compound & symmetry & functional & remark & result \\
\hline
platinum(IV) sulfide & P6$_3$mc & r²SCAN and r²SCAN+rVV10 & - & highest polar LO phonon frequency 346 cm^-1 \\
Ga$_2$SbAs & I$\bar{4}$2d & r²SCAN+SOC & The undoped crystal's own electrons and holes change the coefficient by 10 μV/K or more up to 10¹⁸ per cm³ at 900 K, and the second set's often at heavier doping and lower temperature too. Those values hang on the gap, and on giving electrons and holes the same relaxation time. r2SCAN usually makes a gap too narrow. HSE06 gives these bands a gap of 0.97 eV & undoped electrical conductivity over relaxation time along the a axis at 300 K 1.6e-05 ×10¹⁸ per Ω m s; undoped electrical conductivity over relaxation time along the a axis at 600 K 0.011 ×10¹⁸ per Ω m s; undoped electrical conductivity over relaxation time along the a axis at 900 K 0.13 ×10¹⁸ per Ω m s; undoped conductivity σ along lattice vector c divided by scattering time τ at 300 K 1.7e-05 ×10¹⁸ per Ω m s; undoped conductivity σ along lattice vector c divided by scattering time τ at 600 K 0.011 ×10¹⁸ per Ω m s; undoped conductivity σ along lattice vector c divided by scattering time τ at 900 K 0.13 ×10¹⁸ per Ω m s \\
(NH$_4$)$_2$In$_2$B$_2$P$_4$O$_{16}$(OH)$_2$ & P$\bar{1}$ & r²SCAN & - & centre of the most intense infrared absorption band 1088 cm^-1; IR intensity of the most intense mode 3508 km/mol; total integrated IR intensity 31484 km/mol; highest polar LO phonon frequency 3623 cm^-1 \\
FeNbF$_6$ & P$\bar{1}$ & r²SCAN+U & - & vibrational contribution to the free energy at 50 K 48 meV/atom; vibrational contribution to the free energy at 100 K 45 meV/atom; vibrational contribution to the free energy at 200 K 31 meV/atom; vibrational contribution to the free energy at 298 K 8 meV/atom; vibrational contribution to the free energy at 600 K -103 meV/atom; vibrational contribution to the free energy at 1000 K -308 meV/atom \\